{"compound": "wurtzite AlN", "space_group": "P63mc", "system": "Si on Al's site next to Y on Al's site, charge +1", "method": "r2SCAN", "remark": "such values missed their lab check, which had only other elements", "initial-state ΔE_B(Al 2p), defective minus perfect crystal, for a single atom 3.5 Å from the defect centre (lower signed value of 2 site types there) [eV]": 0.34, "Al 2p BE shift vs. defect-free bulk in the initial-state approximation (single atom 3.5 Å from the defect centre, higher-valued of 2 environments at this distance) [eV]": 0.63, "initial-state Al 2p core-level binding energy shift relative to the pristine crystal for an atom 4.0 Å from the defect center [eV]": 0.60, "initial-state Al 2p core-level binding-energy shift relative to the perfect crystal, averaged over 3 atoms 4.1 Å from the defect center [eV]": 0.61, "initial-state Al 2p core-level binding energy shift relative to the pristine crystal for an atom 4.2 Å from the defect center [eV]": 0.29, "initial-state Al 2p core-level binding energy shift relative to the pristine crystal for an atom 4.7 Å from the defect center [eV]": 0.45}
{"compound": "alpha-Al₂O₃", "space_group": "R3̄c, rhombohedral", "system": "nitrogen–copper defect pair (N_{O}–Cuᵢ), charge state 0", "method": "r2SCAN", "remark": "such values missed their lab check, which had only other elements", "initial-state Al 2p core-level binding energy shift relative to the pristine crystal for an atom 1.8 Å from the defect center [eV]": -0.30, "initial-state ΔE_B(Al 2p), defective minus perfect crystal, for a single atom 2.1 Å from the defect centre (lower signed value of 2 site types there) [eV]": -0.40, "Al 2p BE shift vs. defect-free bulk in the initial-state approximation (single atom 2.1 Å from the defect centre, higher-valued of 2 environments at this distance) [eV]": -0.32, "initial-state Al 2p core-level binding energy shift relative to the pristine crystal for an atom 2.7 Å from the defect center [eV]": -0.45, "initial-state Al 2p core-level binding energy shift relative to the pristine crystal for an atom 2.9 Å from the defect center [eV]": 0.20, "initial-state Al 2p core-level binding energy shift relative to the pristine crystal for an atom 5.4 Å from the defect center [eV]": 0.21}